ωB97M-V//ωB97X-D3(BJ) predicts that the gas-phase silylation Ru(C2H5)Cp(CO)2 + SiHCl3 → Ru(SiCl3)Cp(CO)2 + C2H6 has a Eckart tunneling factor at the highest transition state (100 °C) of 1, a Eckart tunneling factor at the highest transition state (200 °C) of 1, a Eckart tunneling factor at the highest transition state (300 °C) of 1 and a Eckart tunneling factor at the highest transition state (400 °C) of 1.
ωB97X-D3(BJ) predicts that gaseous GeCl3(OPh)⁺ (doublet, cation of: trichloro(phenoxy)germane) has a Hirshfeld spin population on the phenoxo ligand of 0.98.